revTPSS run on InAl2P3 (I-4m2, No. 119), +1% equibiaxial strain in (001) finished: calculated bandgap energy = 1.60 eV
HSE run on YRh2NiB (P4/mmm, No. 123), -2% uniaxial strain parallel to [100] finished: calculated bandgap energy = 0.00 eV
HSE run on cubic LaFeO3 (Pm-3m) (remark: doubtful) finished: calculated bandgap energy = 1.19 eV
HSE run on Cs2NiF5 (P4/mmm), -1.2% uniaxial strain along [001] finished: calculated bandgap energy = 3.69 eV
r2SCAN+D3(BJ) run on ScHAt2 (P63/mmc, No. 194), lattice fixed to that of YHAt2 finished: calculated bandgap energy = 2.02 eV
HISS run on Mg3STe2 (P-3m1) finished: calculated bandgap energy = 1.45 eV
HSE06+D3(BJ) run on ordered InGaTe2.5Se0.5 (Cm, No. 8) finished: calculated bandgap energy = 1.03 eV
DD-r2SCANH+SOC run on CsGaS2-mC16 (C2/c, No. 15) finished: calculated bandgap energy = 5.51 eV
GGA-PBEsol run on RbSrCaO6I (R3, No. 146) finished: calculated bandgap energy = 2.59 eV
HISS run on Ca2IrPt3 (R-3m, No. 166) finished: calculated bandgap energy = 0.00 eV
r2SCANh run on NaRuF6 (R-3, No. 148), -1% equibiaxial strain in (0001) finished: calculated bandgap energy = 3.24 eV
r²SCAN run on BAlAs2 (Pmm2, No. 25), +1.5% equibiaxial strain in (001) finished: calculated bandgap energy = 0.58 eV
r2SCAN+D3(BJ) run on AlAsGeSe (P3m1, No. 156) finished: calculated bandgap energy = 1.04 eV
r2SCAN+SOC run on ordered In0.75Al0.25P0.5Sb0.5 (Pmm2, No. 25) finished: calculated bandgap energy = 0.38 eV
HSE run on vanadium aluminum carbide (R3m, No. 160) finished: calculated bandgap energy = 0.00 eV [measured: V2AlC (MAX phase, P63/mmc): band gap = 0 eV (a metal, no gap)]
DD-RSH-CAM run on ZnWO4 (P2/c), -1% uniaxial strain along [010] finished: calculated bandgap energy = 5.72 eV
LC-ωPBE run on Rb2VF4 (I4/mmm, No. 139), +1% (001) biaxial strain, out-of-plane dimension fixed finished: calculated bandgap energy = 8.92 eV
r2SCAN-L run on ZrSi2C3 (Imm2, No. 44) finished: calculated bandgap energy = 0.53 eV
HSE run on Sc3Ag2Zn (P4/mmm, No. 123), lattice fixed to that of Sc3Ni2Zn finished: calculated bandgap energy = 0.00 eV
OFR2 run on Hf2TaN (Cmmm) finished: calculated bandgap energy = 0.00 eV
r2SCAN+SOC run on V3Ag2 (I4/mmm) finished: calculated bandgap energy = 0.00 eV
HSE run on CoIn2 (P4/mmm, No. 123) finished: calculated bandgap energy = 0.00 eV
HSE run on SnGe4C7 (P3m1, No. 156) finished: calculated bandgap energy = 0.00 eV
MGGAC run on ordered Mg0.25Zn0.75S0.25Te0.75 (Pmm2, No. 25) finished: calculated bandgap energy = 2.09 eV